DFT results

Within HISS, a (0001)-oriented surface of calcium palladium silicide Ca2Pd6Si (R-3m) (15.1 Å thick film) is found to have a density of states within about 0.2 eV of the Fermi level of 0.286 states/eV per atom.
A (10-10)-oriented surface of Mg2Ga intermetallic (P-62m) (20.1 Å thick film) was studied in GGA-PBEsol, where its density of states within about 0.2 eV of the Fermi level equals 0.333 states/eV per atom.
A (100)-oriented surface of magnesium tantalum germanide MgTaGe (P4/nmm) (11.9 Å thick film) was studied in HSE12s, where its density of states within about 0.2 eV of the Fermi level equals 0.454 states/eV per atom.
Within HSE12, the strontium indium aluminum silicide Sr3InAlSi2 (Imm2) is found to have a density of states within about 0.2 eV of the Fermi level of 0.219 states/eV per atom.
Within r2SCAN+SOC, Ti2Ta2Zn intermetallic (Fmmm) is found to have a density of states within about 0.2 eV of the Fermi level of 1.231 states/eV per atom.
Within GGA-PBEsol, the (11-20) surface of KRuTeO6 (P312) (10.4 Å film) (remark: not the ground state; doubtful: the run may have ended in a false, metastable or unconverged electronic or spin state) is found to have a density of states within about 0.2 eV of the Fermi level of 0.802 states/eV per atom.
A (110)-oriented surface of CoNi2 intermetallic (C2/c) (10.6 Å thick film) was studied in GAM, where its density of states within about 0.2 eV of the Fermi level equals 1.381 states/eV per atom, its spin polarisation near the Fermi level equals -77.09 % and its largest spin moment on one atom equals 1.931 μB.
A (100)-oriented surface of BaIr2Sn2 intermetallic (I4/mmm) (6.7 Å thick film) was studied in BEEF-vdW, where its density of states within about 0.2 eV of the Fermi level equals 0.577 states/eV per atom.